Simulation summary

dissociation AlH(acac)* → AlH* + acac* on the Al/Sc-terminated Al₃Sc(111) surface, acac: acetylacetonate by harmonic transition-state theory on optB88-vdW//rev-vdW-DF2 (remark: the same calculation in rev-vdW-DF2 missed its lab check on barriers; DFT didn't follow the whole path) -> log10 of the forward rate constant in s⁻¹ (200 °C) 5.4, log10 of the forward rate constant in s⁻¹ (300 °C) 6.4, log10 of the forward rate constant in s⁻¹ (400 °C) 7.1, log10 of the backward rate constant in s⁻¹ (300 °C, per site at unit coverages) 7.5
the reaction cyclo[C(CH2CH3)(SiI)CHCHCHCH]* → cyclo[C(CH2CH3)(Si)CHCHCHCH]* + I* on Si-terminated CoSi2(111) by harmonic transition-state theory on rev-vdW-DF2 (remark: this method missed its lab check on barriers; the saddle has no imaginary mode on a rigid slab; an earlier saddle may be higher) -> log10 of the forward rate constant in s⁻¹ (200 °C) 10.0, log10 of the forward rate constant in s⁻¹ (300 °C) 10.7, log10 of the forward rate constant in s⁻¹ (400 °C) 11.3, log10 of the backward rate constant in s⁻¹ (300 °C, per site at unit coverages) 5.9
gas-phase reaction CHF3 → CF3 + H by rev-vdW-DF2//PBE0-D3(BJ) (remark: not checked against measurements) -> reaction enthalpy at 298 K 433.4 kJ/mol
B₄C (No. 8), Ni interstitial by r2SCAN with HSE06 band edges (remark: a lower state may be missing; such peaks were too low in GaN) -> emission peak if radiative (electron capture at charge +1) 2.52 eV
the gas-phase dissociation Co(CO)(NO)(N2) → Co(NO)(N2) + CO by ωB97M-V//ωB97X-D3(BJ) (remark: not checked against measurements; spin-contaminated) -> bond dissociation energy at 0 K 1.28 eV
AlSb, Na interstitial by DD-RSH-CAM (remark: a lower state may be missing; this method missed its lab check) -> highest stable charge 1 e, lowest stable charge 0.00 e
reaction SiI* → I* + Si* on Ru/Si-terminated CsCl-type RuSi(110) by rev-vdW-DF2 -> Si-I distance in the transition state (breaking bond) 2.85 Å, magnitude of the transition state's imaginary frequency (rigid slab) 20 cm-1, net Bader charge on the adsorbate in the transition state 0.16 e, zero-point correction to the forward barrier -0.02 eV
ZrO₂:(Gd,Ta) in the polar Pca2₁ phase, on 3.12% and 3.12% of cation sites respectively, stress-free, one quasi-random Zr30GdTaO64 cell by DFT-LDA -> mean static permittivity (at fixed strain) 24.8, static permittivity along the long axis a (at fixed strain) 21.5, static permittivity along b (at fixed strain) 27.1, static permittivity along the polar axis c (at fixed strain) 25.8
RuAl (Pm-3m), Mn on Al's site by RPBE (remark: not checked against measurements) -> formation energy relative to that of Mn's most stable site (extreme Ru-rich limit, where a native defect costs no energy) 0.00 eV, formation energy relative to that of Mn's most stable site (extreme Al-rich limit, where a native defect costs no energy) 0.75 eV, formation energy relative to that of Mn's most stable site (chemical potentials midway between their two extremes) 0.00 eV
the reaction Ru(dmbd)(CO)3* → Ru(CO)3* + dmbd* on Ru(0001) precovered with 1.3 dmbd per nm², 1.59 nm² cell, dmbd: 2,3-dimethylbutadiene by harmonic transition-state theory on rev-vdW-DF2 (remark: this method missed its lab check on clean surfaces' barriers; a lower path may have been missed; only an estimate, as no saddle converged; may be too fast, as any rise to the separated fragments isn't counted) -> log10 of the reaction probability per collision from the gas (300 °C, if the layer doesn't block it) 0.0
gaseous SnCl3(OH)⁺, doublet, cation of: trichloro(hydroxo)tin by ωB97X-D3(BJ) -> largest Cl-Sn-O angle 112 degrees
Ir adatom on Ti(0001), unreacted with the surface by RPBE (remark: the same calculation in r2SCAN+rVV10 missed its lab check; the slab's magnetism may be an artefact) -> binding energy against the free atom (positive if bound) 7.67 eV